At the DFT-HSE06 level, GeCdSn$_{2}$SbAs$_{3}$ (Cm) (remark: doubtful: it includes the strain energy of another functional's geometry) shows a ΔE$_{f}$ of 0.01 eV per atom.
According to DFT-r2SCAN, CaY$_{2}$Ru (P4/mmm) has a ΔE$_{f}$ of -0.24 eV per atom.
According to SG4, Ba$_{3}$SrGe$_{2}$S$_{8}$ (Pm) has a ΔE$_{f}$ of -1.45 eV per atom.
At the DFT (LDA) level, Ag$_{2}$CuSbTe$_{4}$ (I$\bar{4}$2m) (remark: doubtful: it includes the strain energy of another functional's geometry) shows a ΔE$_{f}$ of 0.06 eV per atom.